First-principles data

- As₂Zn (#33): HSE06 calculated band gap 1.72 eV [observed: As2Zn (P21/c): band gap 0.92 eV]
- AsFe₃W₂ (#194): PET-OMat-S (machine-learned potential) bulk modulus 224 GPa
- Ag₄InSc₅ (#123): TPSS (remark: doubtful: it includes the strain energy of another functional's geometry) formation energy -0.31 eV per atom
- N₃OTaY₂ (#71): BEEF-vdW mean electron effective mass 0.24 electron masses
- Al₆Fe₅Mn (#123), +1.12% shear strain between [110] and [001]: PBEsol+SOC density of states within about 0.4 eV of the Fermi level 1.096 states/eV per atom, largest spin moment on one atom 2.157 μB, largest orbital moment on one atom, in size 0.045 μB
- C₄H₉NO₂Se (#2), -1% uniaxial strain along [010]: HSE06+D3(BJ) (remark: doubtful) mean electron effective mass 1.97 electron masses
- Sc2Ag (I4/mmm): PET-OMat-S (machine-learned potential) volume 22.0 Å³ per atom
- Cd₃HgS₄ (#38): mBEEF calculated smallest direct gap 1.180 eV
- AgAuSSe₂Si (#4): SOGGA11-X (remark: doubtful: the cells may differ in a second way, such as a distortion that only some of them made, so their differences needn't come from the stated change) calculated band gap 4.34 eV
- Ag₂SrTe₂ (#15): HSE06 mean electron effective mass 0.20 electron masses
- As₂Ga₂InN (#156): r2SCAN density of states within about 0.4 eV of the Fermi level 0.116 states/eV per atom
- BCl₅GeH₃NSi (#11), at 1 GPa: DD-PBE0 calculated smallest direct gap 8.087 eV